Calculated properties

formula; symmetry; case; functional; remark; A_iso(⁸⁹Y) [MHz]; axial component b of the ⁸⁹Y hyperfine tensor (where A∥ = a + 2b) [MHz]
cubic Y2O3; Ia-3; Mn on Y's site, charge +1, spin 3/2, on the Y site with 6 O at a mean 2.28 Å, about S6 symmetry, nucleus: Y with 6 O at 2.24 to 2.37 Å, 3.44 Å from the atom with the most spin, mean of 6 alike; DD-PBE0 on HSE06 geometries; "hardly checked against measurements for such a metal; the isotropic part lacks core polarization"; -1.98; -0.24